At the r²SCAN level, the (010) face of Pb₆SeS₅ (C2/m, monoclinic) (19.2 Å thick layer) (remark: doubtful: it includes the strain energy of another functional's geometry) shows a surface formation energy of 0.5 J/m².